Relaxed structures from a DFT study of Mn at the coincidence interface of Rh(111) with N-terminated WC-type TaN(0001)

They can include metastable forms and reference structures, such as a clean host or a free molecule. Learned potentials proposed many of the starting structures, and made any amorphous part.

A periodic cell (MnN52Rh95Ta39, net moment 3.1 μB), relaxed in r2SCAN with the first 42 atoms held:
187
Lattice="10.7495 0 0 -5.3747 9.3093 0 -5.3747 3.1031 22.7178" pbc="T T T"
Ta 5.364 3.093 19.242
Ta -2.479 3.802 19.221
Ta 3.282 5.258 19.212
Ta -4.564 5.951 19.209
Ta -1.654 6.655 19.212
Ta 1.223 7.398 19.221
Ta -6.622 8.13 19.209
Ta -3.706 8.823 19.209
Ta -0.821 9.541 19.242
Ta -8.687 10.27 19.242
Ta -5.771 10.991 19.212
Ta -2.888 11.704 19.221
Ta 0.41 4.532 19.253
N -2.947 5.473 20.343
N 2.905 6.968 20.343
N -4.964 7.635 20.312
N -4.101 10.463 20.343
N -0.821 3.292 20.441
N 2.099 4.085 20.441
N -5.826 4.811 20.35
N -0.047 6.218 20.441
N -2.087 8.3 20.35
N 0.832 9.041 20.45
N -6.979 9.793 20.35
N -1.27 11.221 20.45
N -9.081 11.952 20.45
Rh 0.444 7.637 22.11
Rh -7.671 12.317 22.11
Rh -2.291 12.259 22.11
Rh 1.814 5.198 22.228
Rh -6.22 5.251 22.236
Rh -3.533 5.37 22.234
Rh -0.868 5.414 22.228
Rh -7.641 7.527 22.234
Rh -2.272 7.739 22.236
Rh -9.038 9.901 22.182
Rh -6.401 9.914 22.236
Rh -3.719 10.006 22.234
Rh -0.965 10.03 22.182
Rh -10.265 12.283 22.182
Rh -5.089 12.293 22.228
Rh -4.964 7.635 22.28
Rh 0.441 1.444 1.691
Rh 5.781 1.444 1.693
Rh 8.488 1.431 1.685
Rh 3.114 1.46 1.677
Rh 7.126 3.746 1.675
Rh -0.925 3.758 1.705
Rh 1.757 3.789 1.705
Rh 4.44 3.796 1.684
Rh -2.301 6.072 1.692
Rh 0.388 6.093 1.704
Rh 3.077 6.128 1.691
Rh 5.766 6.091 1.659
Rh -3.61 8.422 1.666
Rh -0.96 8.416 1.685
Rh 1.727 8.435 1.674
Rh 4.435 8.446 1.657
Rh -0.946 0.676 3.864
Rh 1.749 0.681 3.876
Rh 4.437 0.686 3.867
Rh 7.117 0.678 3.867
Rh -2.291 3.003 3.877
Rh 0.404 3.005 3.885
Rh 3.1 3.008 3.877
Rh 5.782 3.005 3.868
Rh -3.635 5.334 3.873
Rh -0.947 5.334 3.883
Rh 1.752 5.339 3.892
Rh 4.441 5.333 3.866
Rh -4.975 7.661 3.864
Rh -2.284 7.668 3.869
Rh 0.405 7.669 3.874
Rh 3.093 7.666 3.868
Rh 4.429 6.906 6.046
Rh -0.941 2.247 6.066
Rh 1.755 2.24 6.062
Rh 4.43 2.241 6.092
Rh 7.114 2.245 6.09
Rh -2.293 4.563 6.075
Rh 0.403 4.57 6.076
Rh 3.081 4.571 6.079
Rh 5.763 4.564 6.076
Rh -3.636 6.892 6.053
Rh -0.947 6.896 6.054
Rh 1.739 6.901 6.075
Rh -4.967 9.233 6.053
Rh -2.277 9.221 6.069
Rh 0.403 9.227 6.087
Rh 3.085 9.234 6.071
Rh 0.364 1.488 8.244
Rh 5.775 6.129 8.238
Rh -2.278 6.172 8.241
Rh -3.638 8.47 8.232
Rh 4.429 8.454 8.237
Rh 3.068 1.48 8.286
Rh 5.771 1.477 8.268
Rh 8.44 1.493 8.274
Rh -0.976 3.842 8.263
Rh 1.728 3.797 8.302
Rh 4.419 3.777 8.283
Rh 7.106 3.82 8.281
Rh 0.428 6.149 8.261
Rh 3.101 6.102 8.269
Rh -0.922 8.482 8.272
Rh 1.768 8.458 8.268
Rh 0.258 3.06 10.422
Rh 4.499 5.298 10.42
Rh -3.582 5.436 10.439
Rh -0.898 5.496 10.411
Rh 3.136 7.626 10.421
Rh -4.975 7.685 10.379
Rh -2.281 7.773 10.405
Rh -6.375 9.998 10.43
Rh -3.725 10.033 10.412
Rh 5.803 3.027 10.485
Rh -2.317 3.118 10.545
Rh 0.484 7.713 10.499
Rh 1.736 9.994 10.48
Rh -0.982 10.066 10.501
Rh 2.962 3.008 10.556
Mn 1.771 5.336 10.582
N 4.135 1.887 12.211
N 7.043 2.608 12.188
N -0.819 3.257 12.223
N 2.12 4.038 12.219
N -0.023 6.155 12.206
N 0.824 9.032 12.19
N 4.945 4.795 12.294
N -2.936 5.463 12.309
N 2.894 6.905 12.275
N -4.958 7.622 12.343
N -2.101 8.281 12.306
N -6.981 9.757 12.296
N -4.094 10.434 12.319
Ta 2.497 2.378 13.435
Ta 5.376 3.077 13.416
Ta -2.472 3.778 13.429
Ta 0.417 4.497 13.411
Ta -4.559 5.93 13.447
Ta -1.633 6.627 13.432
Ta 1.225 7.377 13.422
Ta -6.636 8.095 13.436
Ta -0.818 9.517 13.411
Ta 2.066 10.243 13.411
Ta -5.768 10.964 13.441
Ta 3.297 5.228 13.45
Ta -3.704 8.801 13.456
N -3.72 2.599 14.901
N -0.819 3.318 14.914
N 2.067 4.041 14.919
N 4.96 4.747 14.927
N -2.891 5.451 14.928
N -0.002 6.176 14.911
N 2.877 6.912 14.924
N -4.965 7.619 14.937
N -2.055 8.332 14.926
N 0.82 9.054 14.901
N -7.037 9.773 14.923
N -4.117 10.492 14.934
N -1.23 11.203 14.907
Ta 2.486 2.374 16.33
Ta 5.376 3.085 16.328
Ta -2.48 3.797 16.327
Ta 0.413 4.518 16.329
Ta 3.302 5.238 16.328
Ta -4.55 5.946 16.327
Ta -1.653 6.66 16.325
Ta 1.233 7.386 16.323
Ta -6.621 8.105 16.324
Ta -3.714 8.816 16.328
Ta -0.825 9.533 16.327
Ta 2.064 10.249 16.326
Ta -5.784 10.967 16.327
N -0.819 3.33 17.741
N 2.062 4.056 17.742
N 4.954 4.756 17.729
N -2.897 5.459 17.721
N -0.006 6.187 17.74
N 2.876 6.924 17.721
N -4.963 7.627 17.715
N -2.058 8.34 17.728
N 0.819 9.062 17.75
N -7.033 9.784 17.727
N -4.117 10.499 17.723
N -3.722 2.607 17.751
N -1.234 11.212 17.751

A periodic cell (MnN52Rh95Ta39, net moment 2.9 μB), relaxed in r2SCAN with the first 42 atoms held:
187
Lattice="10.7495 0 0 -5.3747 9.3093 0 -5.3747 3.1031 22.7178" pbc="T T T"
Ta 5.364 3.093 19.242
Ta -2.479 3.802 19.221
Ta 3.282 5.258 19.212
Ta -4.564 5.951 19.209
Ta -1.654 6.655 19.212
Ta 1.223 7.398 19.221
Ta -6.622 8.13 19.209
Ta -3.706 8.823 19.209
Ta -0.821 9.541 19.242
Ta -8.687 10.27 19.242
Ta -5.771 10.991 19.212
Ta -2.888 11.704 19.221
Ta 0.41 4.532 19.253
N -2.947 5.473 20.343
N 2.905 6.968 20.343
N -4.964 7.635 20.312
N -4.101 10.463 20.343
N -0.821 3.292 20.441
N 2.099 4.085 20.441
N -5.826 4.811 20.35
N -0.047 6.218 20.441
N -2.087 8.3 20.35
N 0.832 9.041 20.45
N -6.979 9.793 20.35
N -1.27 11.221 20.45
N -9.081 11.952 20.45
Rh 0.444 7.637 22.11
Rh -7.671 12.317 22.11
Rh -2.291 12.259 22.11
Rh 1.814 5.198 22.228
Rh -6.22 5.251 22.236
Rh -3.533 5.37 22.234
Rh -0.868 5.414 22.228
Rh -7.641 7.527 22.234
Rh -2.272 7.739 22.236
Rh -9.038 9.901 22.182
Rh -6.401 9.914 22.236
Rh -3.719 10.006 22.234
Rh -0.965 10.03 22.182
Rh -10.265 12.283 22.182
Rh -5.089 12.293 22.228
Rh -4.964 7.635 22.28
Rh 0.441 1.431 1.695
Rh 3.114 1.448 1.675
Rh 5.782 1.433 1.692
Rh 8.489 1.42 1.686
Rh -0.924 3.746 1.705
Rh 7.127 3.734 1.674
Rh 1.755 3.777 1.705
Rh 4.439 3.783 1.685
Rh -2.3 6.058 1.689
Rh 0.389 6.083 1.704
Rh 3.078 6.117 1.69
Rh 5.766 6.077 1.656
Rh -3.607 8.408 1.656
Rh -0.958 8.403 1.683
Rh 1.727 8.424 1.675
Rh 4.435 8.434 1.657
Rh -0.946 0.655 3.868
Rh 1.75 0.655 3.872
Rh 4.437 0.666 3.865
Rh 7.117 0.66 3.865
Rh -2.291 2.985 3.878
Rh 0.405 2.985 3.889
Rh 3.101 2.985 3.876
Rh 5.784 2.985 3.868
Rh -3.632 5.316 3.872
Rh -0.947 5.319 3.884
Rh 1.754 5.321 3.882
Rh 4.445 5.314 3.865
Rh -4.969 7.642 3.856
Rh -2.286 7.648 3.86
Rh 3.097 7.646 3.868
Rh 0.404 7.651 3.878
Rh -0.942 2.22 6.065
Rh 1.755 2.215 6.07
Rh 4.435 2.207 6.09
Rh 7.116 2.214 6.092
Rh -2.291 4.535 6.075
Rh 0.403 4.541 6.06
Rh 3.088 4.542 6.061
Rh 5.768 4.535 6.072
Rh -3.63 6.863 6.052
Rh -0.938 6.869 6.063
Rh 1.741 6.879 6.067
Rh 4.427 6.879 6.051
Rh -4.966 9.203 6.052
Rh -2.281 9.196 6.056
Rh 0.405 9.197 6.09
Rh 3.092 9.211 6.061
Rh 0.357 1.441 8.246
Rh -2.267 6.136 8.244
Rh 3.111 6.07 8.238
Rh 5.781 6.097 8.237
Rh -3.632 8.431 8.23
Rh 4.425 8.423 8.236
Rh 3.075 1.425 8.278
Rh 5.776 1.434 8.269
Rh 8.43 1.454 8.283
Rh 1.733 3.73 8.251
Rh 4.433 3.733 8.275
Rh -0.976 3.806 8.265
Rh 7.112 3.787 8.283
Rh 0.443 6.111 8.261
Rh -0.914 8.439 8.278
Rh 1.757 8.42 8.285
Rh 0.272 3.018 10.415
Rh 1.823 5.211 10.394
Rh 4.483 5.263 10.422
Rh -3.578 5.397 10.43
Rh -0.865 5.478 10.426
Rh 3.121 7.549 10.418
Rh -4.976 7.653 10.384
Rh -2.287 7.735 10.408
Rh -6.396 9.953 10.423
Rh -3.727 9.988 10.422
Rh 3.003 2.933 10.539
Rh 5.813 2.99 10.489
Rh -2.307 3.089 10.544
Rh 1.714 9.914 10.5
Rh -0.98 10.02 10.487
Mn 0.455 7.652 10.594
N 4.128 1.906 12.2
N 7.039 2.62 12.192
N -0.821 3.279 12.218
N 2.112 4.082 12.219
N -0.011 6.228 12.219
N 0.843 9.04 12.202
N 4.939 4.813 12.296
N -2.939 5.475 12.306
N 2.882 6.964 12.308
N -4.961 7.634 12.346
N -2.094 8.299 12.299
N -6.985 9.778 12.302
N -4.1 10.454 12.312
Ta 2.495 2.393 13.429
Ta 5.373 3.091 13.413
Ta -2.475 3.793 13.427
Ta 0.413 4.528 13.402
Ta 3.286 5.257 13.437
Ta -4.559 5.943 13.447
Ta -1.642 6.645 13.432
Ta -6.626 8.122 13.445
Ta -0.82 9.539 13.413
Ta 2.059 10.256 13.419
Ta -5.766 10.985 13.437
Ta 1.225 7.397 13.459
Ta -3.699 8.821 13.452
N -3.722 2.611 14.904
N -0.819 3.333 14.913
N 2.062 4.059 14.911
N 4.957 4.759 14.926
N -2.894 5.462 14.929
N -0.009 6.187 14.918
N 2.879 6.925 14.935
N -4.962 7.631 14.939
N -2.058 8.347 14.925
N 0.817 9.072 14.912
N -7.035 9.787 14.926
N -4.116 10.506 14.931
N -1.234 11.216 14.903
Ta 2.484 2.385 16.326
Ta 5.374 3.095 16.327
Ta -2.481 3.806 16.326
Ta 0.412 4.528 16.328
Ta 3.3 5.248 16.327
Ta -4.551 5.954 16.327
Ta -1.655 6.669 16.326
Ta 1.232 7.395 16.332
Ta -6.62 8.115 16.328
Ta -3.715 8.826 16.328
Ta -0.827 9.544 16.329
Ta 2.063 10.26 16.33
Ta -5.783 10.977 16.326
N -0.819 3.336 17.74
N 2.061 4.062 17.741
N 4.953 4.761 17.728
N -2.898 5.464 17.721
N -0.008 6.191 17.742
N 2.877 6.929 17.723
N -4.963 7.633 17.715
N -2.059 8.346 17.728
N -7.033 9.791 17.729
N -4.117 10.506 17.722
N -3.723 2.614 17.751
N 0.817 9.069 17.753
N -1.236 11.218 17.751

A periodic cell (MnN52Rh95Ta39, net moment 2.9 μB), relaxed in r2SCAN with the first 42 atoms held:
187
Lattice="10.7495 0 0 -5.3747 9.3093 0 -5.3747 3.1031 22.7178" pbc="T T T"
Ta 5.364 3.093 19.242
Ta -2.479 3.802 19.221
Ta 3.282 5.258 19.212
Ta -4.564 5.951 19.209
Ta -1.654 6.655 19.212
Ta 1.223 7.398 19.221
Ta -6.622 8.13 19.209
Ta -3.706 8.823 19.209
Ta -0.821 9.541 19.242
Ta -8.687 10.27 19.242
Ta -5.771 10.991 19.212
Ta -2.888 11.704 19.221
Ta 0.41 4.532 19.253
N -2.947 5.473 20.343
N 2.905 6.968 20.343
N -4.964 7.635 20.312
N -4.101 10.463 20.343
N -0.821 3.292 20.441
N 2.099 4.085 20.441
N -5.826 4.811 20.35
N -0.047 6.218 20.441
N -2.087 8.3 20.35
N 0.832 9.041 20.45
N -6.979 9.793 20.35
N -1.27 11.221 20.45
N -9.081 11.952 20.45
Rh 0.444 7.637 22.11
Rh -7.671 12.317 22.11
Rh -2.291 12.259 22.11
Rh 1.814 5.198 22.228
Rh -6.22 5.251 22.236
Rh -3.533 5.37 22.234
Rh -0.868 5.414 22.228
Rh -7.641 7.527 22.234
Rh -2.272 7.739 22.236
Rh -9.038 9.901 22.182
Rh -6.401 9.914 22.236
Rh -3.719 10.006 22.234
Rh -0.965 10.03 22.182
Rh -10.265 12.283 22.182
Rh -5.089 12.293 22.228
Rh -4.964 7.635 22.28
Rh 0.448 1.413 1.69
Rh 3.122 1.43 1.673
Rh 5.787 1.416 1.693
Rh 8.495 1.402 1.684
Rh -0.918 3.727 1.709
Rh 7.136 3.717 1.676
Rh 1.761 3.76 1.705
Rh 4.446 3.767 1.685
Rh -2.29 6.039 1.692
Rh 0.395 6.066 1.706
Rh 3.084 6.1 1.691
Rh 5.774 6.058 1.656
Rh -3.6 8.388 1.656
Rh -0.952 8.387 1.685
Rh 1.733 8.408 1.675
Rh 4.442 8.415 1.657
Rh -0.931 0.622 3.862
Rh 1.763 0.622 3.869
Rh 4.447 0.636 3.87
Rh 7.129 0.627 3.864
Rh 0.421 2.949 3.888
Rh -2.278 2.951 3.88
Rh 3.112 2.954 3.873
Rh 5.791 2.955 3.867
Rh -3.623 5.286 3.873
Rh -0.935 5.288 3.891
Rh 1.766 5.291 3.886
Rh 4.454 5.283 3.865
Rh -4.958 7.611 3.857
Rh -2.275 7.62 3.862
Rh 0.417 7.622 3.876
Rh 3.108 7.616 3.871
Rh -0.924 2.176 6.063
Rh 1.766 2.173 6.064
Rh 4.448 2.164 6.095
Rh 7.135 2.176 6.076
Rh -2.276 4.489 6.072
Rh 0.416 4.499 6.066
Rh 3.1 4.494 6.067
Rh 5.781 4.489 6.073
Rh -3.614 6.817 6.054
Rh -0.925 6.823 6.059
Rh 1.756 6.837 6.071
Rh 4.443 6.833 6.051
Rh -4.947 9.158 6.054
Rh -2.259 9.152 6.074
Rh 0.419 9.161 6.091
Rh 3.103 9.17 6.068
Rh 0.385 1.376 8.245
Rh 3.127 6.013 8.243
Rh 5.795 6.043 8.236
Rh -2.253 6.077 8.245
Rh -3.607 8.374 8.24
Rh 4.444 8.368 8.231
Rh 3.104 1.363 8.297
Rh 5.785 1.381 8.282
Rh 8.443 1.404 8.275
Rh -0.95 3.737 8.257
Rh 1.765 3.661 8.267
Rh 4.45 3.676 8.28
Rh 7.123 3.732 8.279
Rh 0.467 6.045 8.255
Rh -0.897 8.376 8.269
Rh 1.774 8.368 8.276
Rh 0.298 2.918 10.414
Rh 1.842 5.126 10.424
Rh 4.506 5.219 10.42
Rh -3.564 5.34 10.423
Rh -0.854 5.351 10.396
Rh 3.142 7.511 10.421
Rh -4.961 7.59 10.379
Rh -2.241 7.664 10.421
Rh -6.379 9.896 10.412
Rh -3.725 9.909 10.448
Rh 3.081 2.82 10.547
Rh 5.83 2.934 10.502
Rh -2.291 3.043 10.538
Rh 0.52 7.523 10.543
Rh 1.744 9.882 10.478
Mn -0.912 9.895 10.559
N 4.114 1.926 12.2
N 7.027 2.646 12.2
N -0.833 3.299 12.218
N 2.096 4.124 12.234
N -0.054 6.258 12.207
N 0.77 9.091 12.177
N 4.934 4.838 12.308
N -2.955 5.491 12.307
N 2.902 6.981 12.314
N -4.975 7.653 12.343
N -2.053 8.384 12.274
N -6.983 9.791 12.297
N -4.113 10.489 12.304
Ta 2.484 2.42 13.433
Ta 5.359 3.114 13.418
Ta -2.483 3.814 13.427
Ta 0.398 4.555 13.394
Ta 3.277 5.275 13.444
Ta -1.667 6.685 13.426
Ta 1.212 7.431 13.423
Ta -3.7 8.839 13.435
Ta 2.055 10.279 13.411
Ta -5.776 11.009 13.44
Ta -4.561 5.972 13.454
Ta -6.634 8.149 13.452
Ta -0.829 9.574 13.451
N -3.727 2.627 14.902
N -0.826 3.353 14.911
N 2.054 4.079 14.915
N 4.95 4.774 14.93
N -2.901 5.482 14.93
N -0.016 6.212 14.903
N 2.867 6.944 14.932
N -4.964 7.65 14.939
N -2.068 8.364 14.926
N 0.818 9.085 14.909
N -7.04 9.805 14.926
N -4.123 10.524 14.926
N -1.244 11.242 14.913
Ta 2.479 2.4 16.329
Ta 5.37 3.109 16.331
Ta -2.485 3.82 16.325
Ta 0.407 4.543 16.325
Ta 3.294 5.262 16.328
Ta -4.555 5.968 16.328
Ta -1.66 6.683 16.323
Ta 1.228 7.409 16.326
Ta -6.625 8.128 16.328
Ta -3.72 8.84 16.326
Ta -0.831 9.557 16.334
Ta 2.06 10.272 16.328
Ta -5.788 10.991 16.326
N -0.822 3.345 17.74
N 2.057 4.071 17.741
N 4.949 4.77 17.73
N -2.9 5.473 17.721
N -0.011 6.201 17.739
N 2.872 6.938 17.722
N -4.965 7.642 17.715
N -2.062 8.354 17.729
N -7.036 9.8 17.728
N -4.12 10.514 17.722
N -3.725 2.621 17.751
N 0.817 9.077 17.752
N -1.239 11.227 17.753

A periodic cell (MnN52Rh95Ta39, net moment 2.3 μB), relaxed in r2SCAN with the first 42 atoms held:
187
Lattice="10.7495 0 0 -5.3747 9.3093 0 -5.3747 3.1031 22.7178" pbc="T T T"
Ta 5.364 3.093 19.242
Ta -2.479 3.802 19.221
Ta 3.282 5.258 19.212
Ta -4.564 5.951 19.209
Ta -1.654 6.655 19.212
Ta 1.223 7.398 19.221
Ta -6.622 8.13 19.209
Ta -3.706 8.823 19.209
Ta -0.821 9.541 19.242
Ta -8.687 10.27 19.242
Ta -5.771 10.991 19.212
Ta -2.888 11.704 19.221
Ta 0.41 4.532 19.253
N -2.947 5.473 20.343
N 2.905 6.968 20.343
N -4.964 7.635 20.312
N -4.101 10.463 20.343
N -0.821 3.292 20.441
N 2.099 4.085 20.441
N -5.826 4.811 20.35
N -0.047 6.218 20.441
N -2.087 8.3 20.35
N 0.832 9.041 20.45
N -6.979 9.793 20.35
N -1.27 11.221 20.45
N -9.081 11.952 20.45
Rh 0.444 7.637 22.11
Rh -7.671 12.317 22.11
Rh -2.291 12.259 22.11
Rh 1.814 5.198 22.228
Rh -6.22 5.251 22.236
Rh -3.533 5.37 22.234
Rh -0.868 5.414 22.228
Rh -7.641 7.527 22.234
Rh -2.272 7.739 22.236
Rh -9.038 9.901 22.182
Rh -6.401 9.914 22.236
Rh -3.719 10.006 22.234
Rh -0.965 10.03 22.182
Rh -10.265 12.283 22.182
Rh -5.089 12.293 22.228
Rh -4.964 7.635 22.28
Rh 0.444 1.427 1.691
Rh 3.118 1.443 1.676
Rh 5.784 1.429 1.703
Rh 8.49 1.415 1.686
Rh -0.922 3.742 1.705
Rh 7.13 3.73 1.677
Rh 1.76 3.773 1.705
Rh 4.443 3.778 1.687
Rh -2.296 6.053 1.691
Rh 0.392 6.079 1.705
Rh 3.08 6.113 1.691
Rh 5.769 6.072 1.656
Rh -3.604 8.402 1.657
Rh -0.955 8.401 1.687
Rh 1.73 8.421 1.677
Rh 4.439 8.429 1.657
Rh -0.938 0.647 3.863
Rh 1.753 0.647 3.871
Rh 7.125 0.65 3.874
Rh 4.439 0.657 3.874
Rh -2.284 2.976 3.878
Rh 0.411 2.973 3.886
Rh 3.103 2.977 3.878
Rh 5.788 2.98 3.874
Rh -3.627 5.311 3.872
Rh -0.942 5.309 3.886
Rh 1.758 5.313 3.886
Rh 4.447 5.307 3.864
Rh -4.965 7.635 3.861
Rh -2.281 7.641 3.864
Rh 0.409 7.642 3.878
Rh 3.103 7.637 3.871
Rh -0.935 2.206 6.067
Rh 1.762 2.202 6.075
Rh 4.441 2.2 6.095
Rh 7.122 2.206 6.095
Rh -2.287 4.524 6.075
Rh 0.408 4.531 6.065
Rh 3.094 4.531 6.066
Rh 5.773 4.52 6.063
Rh -3.627 6.852 6.058
Rh -0.934 6.858 6.066
Rh 1.749 6.869 6.074
Rh 4.435 6.867 6.057
Rh -4.958 9.187 6.057
Rh -2.265 9.185 6.063
Rh 0.412 9.19 6.094
Rh 3.091 9.201 6.062
Rh 0.369 1.417 8.246
Rh -2.27 6.123 8.246
Rh 3.125 6.057 8.245
Rh 5.785 6.093 8.249
Rh -3.632 8.408 8.249
Rh 4.446 8.405 8.248
Rh 3.08 1.409 8.285
Rh 5.783 1.429 8.274
Rh 8.443 1.443 8.276
Rh 1.743 3.714 8.257
Rh 4.441 3.726 8.277
Rh -0.968 3.785 8.258
Rh 7.116 3.78 8.284
Rh 0.449 6.098 8.257
Rh -0.911 8.429 8.277
Rh 1.777 8.409 8.283
Rh 0.279 2.979 10.411
Rh 1.817 5.198 10.408
Rh 4.492 5.259 10.418
Rh -3.574 5.399 10.431
Rh -0.874 5.42 10.411
Rh 3.15 7.547 10.431
Rh -2.265 7.707 10.417
Rh -6.381 9.941 10.417
Rh -3.729 9.96 10.43
Rh 5.823 2.986 10.489
Mn -4.967 7.636 10.451
Rh 1.736 9.923 10.489
Rh -0.963 9.996 10.49
Rh 3.015 2.913 10.552
Rh -2.3 3.083 10.552
Rh 0.507 7.6 10.551
N 4.121 1.914 12.196
N 7.038 2.626 12.195
N -0.826 3.279 12.218
N 2.113 4.087 12.217
N -0.056 6.229 12.218
N 0.82 9.054 12.195
N 4.938 4.816 12.297
N -2.95 5.478 12.313
N 2.909 6.968 12.313
N -4.964 7.635 12.329
N -2.1 8.31 12.297
N -6.982 9.779 12.298
N -4.104 10.459 12.313
Ta 2.49 2.398 13.43
Ta 5.368 3.097 13.412
Ta -2.478 3.798 13.43
Ta 0.41 4.532 13.391
Ta 3.282 5.26 13.438
Ta -1.656 6.655 13.438
Ta 1.219 7.401 13.43
Ta -0.826 9.543 13.412
Ta 2.063 10.265 13.413
Ta -5.77 10.99 13.439
Ta -4.565 5.951 13.451
Ta -6.623 8.131 13.451
Ta -3.706 8.824 13.451
N -3.724 2.614 14.902
N -0.82 3.338 14.911
N 2.059 4.064 14.911
N 4.954 4.763 14.925
N -2.899 5.465 14.931
N -0.009 6.195 14.911
N 2.872 6.931 14.931
N -4.965 7.635 14.939
N -2.062 8.352 14.925
N 0.816 9.071 14.903
N -7.037 9.791 14.926
N -4.118 10.51 14.931
N -1.237 11.22 14.902
Ta 2.483 2.389 16.327
Ta 5.372 3.097 16.327
Ta -2.482 3.809 16.326
Ta 0.41 4.532 16.325
Ta 3.297 5.252 16.326
Ta -4.553 5.957 16.328
Ta -1.657 6.672 16.326
Ta 1.23 7.399 16.326
Ta -6.623 8.118 16.328
Ta -3.717 8.83 16.328
Ta -0.828 9.546 16.327
Ta 2.061 10.262 16.327
Ta -5.785 10.981 16.326
N -0.82 3.338 17.74
N 2.06 4.064 17.74
N 4.951 4.763 17.728
N -2.899 5.466 17.722
N -0.009 6.194 17.74
N 2.874 6.931 17.722
N -4.964 7.635 17.716
N -2.06 8.348 17.728
N -7.034 9.794 17.728
N -4.118 10.508 17.722
N -3.724 2.615 17.751
N 0.817 9.07 17.751
N -1.237 11.22 17.751
